- Sr5SnSe6 (space group C2/m), (010) surface, 13.1 Å film: PBEsol theoretical minimum direct energy gap 2.010 eV
- Cl1 Cs1 H1 O1 Rb1 (0 1 0) (space group Cm, No. 8), 10.8 Å thick film: r²SCAN theoretical minimum direct energy gap 2.639 eV
- Au1 Cs1 Te1 (0 0 1) (space group Pmma, No. 51), 21.8 Å thick film: HSE06 theoretical minimum direct energy gap 1.856 eV
- Al1 Ga1 Se4 Sr1 (1 0 0) (space group P4/nbm, No. 125), 7.7 Å thick film: HISS theoretical minimum direct energy gap 3.907 eV
- MgHg2Te3 (space group Imm2): HLE16 theoretical minimum direct energy gap 0.815 eV
- Al1 In1 S2 (space group Ima2, No. 46): HSE06 theoretical minimum direct energy gap 2.247 eV, hole effective mass mh* harmonically averaged over directions 0.602 m₀
- Mg2 N3 Ta1 (0 1 0) (space group C2/m, No. 12), 9.2 Å thick film: HISS+SOC theoretical minimum direct energy gap 1.957 eV
- Ba2Ta2O7 (space group C2/m), (110) surface, 18.6 Å film: LDA theoretical minimum direct energy gap 3.790 eV
- Al1 In2 P3 (space group Cm, No. 8): HSE06 theoretical minimum direct energy gap 2.154 eV
- Cu1 In1 Te2 (space group Pmn2_1, No. 31): HISS+SOC theoretical minimum direct energy gap 0.488 eV, hole effective mass mh* harmonically averaged over directions 0.161 m₀ [measured: Cu1 In1 Te2 (chalcopyrite, I-42d): band gap 0.94 eV (single crystal, 1.1e+17 carriers per cm³, 300 K, p-type, as-grown with slight In excess, optical absorption), hole mass 0.158 m_e (split-off, optical)]
- La1 O4 V1 (0 0 1) (space group I4_1/a, No. 88), 14.8 Å thick film: HSE06 theoretical minimum direct energy gap 4.620 eV
- Cu1 K4 Rb1 Sb2 (11-20) (space group R-3m, No. 166), 11.8 Å thick film: HSE06 theoretical minimum direct energy gap 0.795 eV